First-principles data

| crystal | symmetry | system | theory | remark | result |
|---|---|---|---|---|---|
| the aqueous equilibrium [Si(OH)4] + C6H5NO2 ⇌ [Si(C6H4NO2)(OH)3] + H2O | - | ligand, in any protonation state: picolinate | r²SCAN-D4/SMD//B3LYP-D4 with 12 explicit outer waters | not checked against measurements, and ωB97M-V/SMD's mean absolute error on binding constants is 1.8 log units | log_10 K (25 °C) -7.1 |
| gas-phase dissociative electron attachment e⁻ + i-C3F7OCH3 → (CF3)2CFOCH2⁻ (rearranged) + H | - | parent molecule: heptafluoroisopropyl methyl ether | B2GP-PLYP-D3(BJ)//ωB97X-D3(BJ) | not checked against measurements | thermochemical onset at 0 K 1.48 eV |
| zinc-blende SiGe | F-43m | interstitial C, an ordered alloy, net spin 1 μB at charge +1 and 0 μB at charge 0 | hybrid DFT (HSE06) | such values missed their lab check | luminescence band width at 0 K for capture of an electron by the defect with charge +1 0.13 eV; emission linewidth at 0 K for hole capture by the 0 charge state 0.12 eV |
| diamond cubic Si | - | V_Si-In_Si associate, charge -2, spin 1/2, about C2h symmetry, nucleus: Si with 4 Si at 2.35 to 2.37 Å, 2.35 Å from the atom with the most spin, mean of 4 alike | hybrid DFT (HSE06) | the isotropic part lacks core polarization | ²⁹Si principal hyperfine coupling constant (smallest in magnitude) 2.66 MHz; ²⁹Si principal hyperfine coupling constant (intermediate in magnitude) 3.07 MHz; ²⁹Si A-tensor eigenvalue of greatest magnitude -3.74 MHz |